Sr2Pd (Pnma), (001) surface, 14.5 Å film | LDA | vacuum work function: 1.32 eV
La₂SnSe₅, slab cut parallel to the (100) plane, roughly 12 angstroms thick, using the ordered phase's crystallographic axes, outermost selenium atoms replaced by tellurium | PBEsol (remark: doubtful) | vacuum work function: 5.22 eV